DFT results

Q: What does mBEEF give for La₆SbBi₅ (#12)?
A: The N(E) within ~0.4 eV of EF is 0.143 states/eV per atom.

Task: estimate the HSE06 hybrid DFT result for NiSe₂ (nickel diselenide) (#205).
Answer: N(E) within ~0.4 eV of EF 0.511 states/eV per atom